BaAu3Bi3 (P63/m), (0001) surface, 9.6 Å film by PET-MAD-S 1.6 (machine-learned potential) => surface formation energy 0.47 J/m²
Cd3S3TeZn (Cm, #8), (010)-oriented surface, 10.3 Å thick layer by HSE => surface formation energy 0.21 J/m²
ordered RhIn0.2Al0.8 (P4/mmm, #123), (110)-oriented surface, 8.4 Å thick layer by optB86b-vdW (remark: doubtful: it includes the strain energy of another functional's geometry) => surface formation energy 2.06 J/m²
HfPdRhSn (F-43m, #216), (110)-oriented surface, 6.9 Å thick layer by PET-OMAD-S (machine-learned potential) => surface formation energy 1.30 J/m²
Ca2Mg6Y (P6/mmm), (11-20) surface, 13.6 Å film by PET-OMat-S (machine-learned potential) => surface formation energy 0.74 J/m²
BiCaMg (I4/mmm, #139), (100)-oriented surface, 4.5 Å thick layer by PET-OMat-S (machine-learned potential) => surface formation energy 0.59 J/m²
NbPt (Pmma, #51), (100)-oriented surface, 9.2 Å thick layer by r²SCAN => surface formation energy 2.27 J/m²
Co2Mn3 (C2/m, #12), (100)-oriented surface, 8.2 Å thick layer by GGA-PBEsol (remark: doubtful) => surface formation energy 3.92 J/m²
Ba4TeI4 (C2/m), (001) surface, 10.3 Å film by BEEF-vdW (remark: doubtful: it includes the strain energy of another functional's geometry) => surface formation energy 0.17 J/m²
Al3As3GaSb (P3m1, #156), (11-20)-oriented surface, 6.1 Å thick layer by HISS (remark: doubtful: it includes the strain energy of another functional's geometry) => surface formation energy 0.72 J/m²
AuCdCs2O (P2_1/m, #11), (010)-oriented surface, 4.9 Å thick layer by GGA-PBEsol => surface formation energy 0.23 J/m²
Ag3CoCu2 (C2/m, #12), (100)-oriented surface, 16.4 Å thick layer by MACE-MPA-0 (machine-learned potential) => surface formation energy 0.98 J/m²
RbNbS3 (Cmc21), (110) surface, 12.2 Å film by GAM (remark: doubtful: it includes the strain energy of another functional's geometry) => surface formation energy 0.06 J/m²
Al3Cu2Ni (P4/mmm, #123), (101)-oriented surface, 11.2 Å thick layer by LDA (remark: doubtful: it includes the strain energy of another functional's geometry) => surface formation energy 1.82 J/m²
CdHg3Se2Te2 (R3m, #160), (11-20)-oriented surface, 11.2 Å thick layer by Stillinger-Weber (force field) => surface formation energy 0.50 J/m²
SrRuP (P4/nmm), (100) surface, 8.0 Å film by SevenNet-0 (machine-learned potential) => surface formation energy 0.80 J/m²
BaCaSi (Pnma, #62), (100)-oriented surface, 16.9 Å thick layer by r²SCAN => surface formation energy 0.92 J/m²
Sr3YZn4 (P4/mmm), (110) surface, 10.6 Å film by GGA-PBEsol => surface formation energy 0.71 J/m²
Al2CuNi3 (P4/mmm, #123), (110)-oriented surface, 6.1 Å thick layer by HSE (remark: doubtful: it includes the strain energy of another functional's geometry) => surface formation energy 1.66 J/m²
Al2Co3Cu (P4mm, #99), (110)-oriented surface, 3.9 Å thick layer by r²SCAN => surface formation energy 1.72 J/m²
CuAlSe2 (copper aluminum diselenide) (P4_2/m, #84), (101)-oriented surface, 16.7 Å thick layer by GGA-PBEsol => surface formation energy 0.40 J/m²
BrCl3Cs2Sn (I4mm, #107), (100)-oriented surface, 5.5 Å thick layer by PBEsol+D3 (remark: doubtful: it includes the strain energy of another functional's geometry) => surface formation energy 0.21 J/m²
MnNi5 (Cmmm, #65), (100)-oriented surface, 3.5 Å thick layer by r²SCAN => surface formation energy 2.40 J/m²
TiWNi2Si2 (P21/m), (010) surface, 9.0 Å film by SevenNet-0 (machine-learned potential) => surface formation energy 2.01 J/m²